Computed values

Y3Sc4Rh4 (space group Immm) / r2SCAN / mean interband ε2 from 800 to 2500 nm 35
tetragonal Zn$_3$LaSi (space group I4mm, tetragonal) / r2SCAN / energy of formation -0.51 eV per atom
tetragonal Au$_5$GeSb$_4$ (space group I4/mmm, tetragonal) / r2SCAN / states at Fermi level with spin-orbit coupling 0.46 per eV per atom
C13H11N (space group P21) / r²SCAN+rVV10 shifted to the HSE06 gap / onset of direct absorption at 1 per μm 3.96 eV / calculated onset above band gap 0.08 eV / onset of direct absorption at 10 per μm 4.01 eV / direct absorption at 589 nm 0.00 per μm / efficiency of an ideal solar cell 0.5 μm thick by direct absorption 0.0 %
orthorhombic In$_2$Eu$_3$P$_4$ (space group Pnnm, orthorhombic) / r²SCAN+rVV10 / interband ε2 (0.5 eV) 10 / interband ε2 (0.75 eV) 12 / interband ε2 (1 eV) 9.9 / interband ε2 (1.25 eV) 6.7 / interband ε2 (1.5 eV) 4.8 / interband ε2 (2 eV) 4.1
monoclinic Rb$_8$I$_3$Br$_4$ (space group C2/m, monoclinic) / r²SCAN+rVV10 / mean Bader basin volume (Rb) 33.1 Å³ / mean Bader basin volume (I) 63.0 Å³ / mean Bader basin volume (Br) 52.6 Å³
tetragonal SnAl$_3$Zn$_4$La$_2$ (space group P$\bar{4}$m2, tetragonal) / r2SCAN / unscreened plasma energy of free electrons 3.75 eV / least unscreened plasma energy over polarisations 2.49 eV / lowest plasmon 13.06 eV / plasmonic quality −ε1/ε2 at 633 nm 0.09 / sunlight absorbed by an opaque piece 39 % / daylight through a 10 nm film 17 %
Sr4FeMoO8 (space group C2/m) / HSE06 / calculated band gap 1.19 eV